ZnIn2Se4 (space group P-42m, No. 111), under biaxial strain of +1% in the (001) plane by PET-OMat-S (machine-learned potential) → strain-induced change in total energy 0.765 meV/atom, mean in-plane stress (negative in compression) 0.430 GPa
SrZn2F6 (space group C2/m, No. 12), (001) biaxial strain, ε_∥ = +2.4%, ε_⊥ = 0 by r2SCAN → strain-induced change in total energy 7.420 meV/atom, mean in-plane stress (negative in compression) 3.237 GPa
Ba2BeN2 (space group I4/mmm), -1.5% uniaxial strain along [100] by r2SCAN → strain-induced change in total energy 1.270 meV/atom, σ (uniaxial, tension positive) -1.330 GPa
GeSiC (space group Imm2), -1.5% uniaxial strain along [100] by HSE12 → strain-induced change in total energy 3.021 meV/atom, σ (uniaxial, tension positive) -4.625 GPa
ordered Ge0.25Si0.75 (space group P2/m, No. 10), (010) biaxial strain, ε_∥ = -1.5%, ε_⊥ = 0 by PBEsol → strain-induced change in total energy 6.492 meV/atom, mean in-plane stress (negative in compression) -3.450 GPa
CsTiO6I (space group P312, No. 149), under biaxial strain of -3% in the (0001) plane by MACE-MPA-0+D3(BJ) (machine-learned potential) → strain-induced change in total energy 19.21 meV/atom, mean in-plane stress (negative in compression) -6.037 GPa
Sr6Bi3IBr2 (space group C2/m, No. 12), under biaxial strain of +1.5% in the (001) plane by MACE-MPA-0 (machine-learned potential) → strain-induced change in total energy 2.387 meV/atom, mean in-plane stress (negative in compression) 0.629 GPa
Al2Ga2SbAs3 (space group Pmm2, No. 25), under biaxial strain of +1.5% in the (001) plane by r²SCAN-L → strain-induced change in total energy 4.600 meV/atom, mean in-plane stress (negative in compression) 1.569 GPa
SiC (space group P42/mnm, No. 136), under biaxial strain of +0.8% in the (001) plane by SCAN → strain-induced change in total energy 1.949 meV/atom, mean in-plane stress (negative in compression) 3.893 GPa
CsH2I (space group Pmmn, No. 59), under biaxial strain of +1.6% in the (001) plane by mBEEF → strain-induced change in total energy 0.514 meV/atom, mean in-plane stress (negative in compression) 0.190 GPa
In3Al2PSb4 (space group R3m), +3% biaxial strain in the (0001) plane, other dimensions held by PBEsol → strain-induced change in total energy 19.18 meV/atom, mean in-plane stress (negative in compression) 3.141 GPa
chalcopyrite AgGaTe2, under biaxial strain of +3% in the (110) plane by rev-vdW-DF2 → strain-induced change in total energy 11.74 meV/atom, mean in-plane stress (negative in compression) 1.966 GPa